Task: estimate the HISS result for N<sub>O</sub> in anatase (titanium(IV) oxide) (M<sub>tot</sub> = 0 μ_B at q = +5, M<sub>tot</sub> = 1 μ_B at q = +4) (remark: it has rearranged away from the named sites; one charge is never the lowest (negative U); an unsure charge correction; the host also self-traps holes; such values missed their lab check).
Answer: vertical transition energy for radiative hole capture, initial charge state +4 0.97 eV and vertical absorption energy for exciting a valence band electron to the defect at charge +5 4.37 eV

Task: estimate the HISS result for Ge on La's site in hexagonal La2O3 (space group P-3m1) (net spin 0 μB at charge -1 and 1 μB at charge -2) (remark: one charge is never the lowest (negative U); the host also self-traps holes; such values missed their lab check).
Answer: vertical transition energy for radiative hole capture, initial charge state -2 3.31 eV

Task: estimate the DD-r2SCAN result for Sc on Si's site next to interstitial C in 4H-SiC (space group P63mc) (on the quasi-cubic site of Si, net spin 1 μB at charge 0 and 0 μB at charge -1, in a metastable form at charge -1) (remark: such values missed their lab check).
Answer: vertical emission energy for radiative electron capture at charge state 0 0.71 eV, vertical optical transition energy for electron ionization at q = -1 1.87 eV, vertical transition energy for radiative hole capture, initial charge state -1 1.63 eV and vertical absorption energy for exciting a valence band electron to the defect at charge 0 2.79 eV

Q: What does HSE06 give for the (V<sub>N</sub> + Hf<sub>Al</sub>) complex in wurtzite aluminium nitride (space group P6<sub>3</sub>mc) (M<sub>tot</sub> = 1 μ_B at q = -1, M<sub>tot</sub> = 0 μ_B at q = -2) (remark: such energies were too low in their lab check)?
A: The vertical emission energy for radiative electron capture at charge state -1 is 0.13 eV, the vertical optical transition energy for electron ionization at q = -2 is 1.42 eV, the vertical transition energy for radiative hole capture, initial charge state -2 is 4.17 eV and the vertical absorption energy for exciting a valence band electron to the defect at charge -1 is 5.46 eV.

Task: estimate the HSE06 result for B<sub>i</sub> in alpha-quartz silicon(IV) oxide (N↑ − N↓ equivalent to 1 μB at q = +2 and 0 μB at q = +1, higher-lying local minimum at q = +2) (remark: one charge is never the lowest (negative U); such energies were too low in their lab check).
Answer: vertical emission energy for radiative electron capture at charge state +2 4.23 eV and vertical absorption energy for exciting a valence band electron to the defect at charge +2 3.59 eV

Q: What does HISS give for the (V<sub>O</sub> + Sr<sub>Hf</sub>) complex in monoclinic hafnium(IV) oxide (3-fold Hf-coordinated O site, mean distance 2.08 Å, total magnetic moment 0 μB for q = +2 and 1 μB for q = +1, metastable configuration for q = +1) (remark: one charge is never the lowest (negative U); the host also self-traps holes; such values missed their lab check)?
A: The vertical transition energy for radiative hole capture, initial charge state +1 is 3.07 eV and the vertical absorption energy for exciting a valence band electron to the defect at charge +2 is 5.88 eV.

Task: estimate the HSE06 result for Fe<sub>i</sub> in sapphire (aluminum(III) oxide) (N↑ − N↓ equivalent to 0 μB at q = +2 and 1 μB at q = +1, higher-lying local minimum at q = +1) (remark: the spin is unsure; a lower electronic state was found; such energies were too low in their lab check).
Answer: vertical emission energy for radiative electron capture at charge state +2 1.50 eV, vertical optical transition energy for electron ionization at q = +1 4.76 eV, vertical transition energy for radiative hole capture, initial charge state +1 3.36 eV and vertical absorption energy for exciting a valence band electron to the defect at charge +2 6.61 eV

Q: What does HSE06 give for Al on Si's site next to interstitial C in diamond cubic Si (space group Fd-3m) (net spin 0 μB at charge +1 and 1 μB at charge 0, in a metastable form at charge 0) (remark: it has rearranged away from the named sites; the same atoms are lower as another defect; such energies were too low in their lab check)?
A: The vertical emission energy for radiative electron capture at charge state +1 is 0.51 eV, the vertical optical transition energy for electron ionization at q = 0 is 0.61 eV, the vertical transition energy for radiative hole capture, initial charge state 0 is 0.53 eV and the vertical absorption energy for exciting a valence band electron to the defect at charge +1 is 0.63 eV.